Computed values

BEEF-vdW run on YCo2Ge2 in I4/mmm, No. 139, +1.5% biaxial strain in the (001) plane finished: theoretical energy band gap = 0.00 eV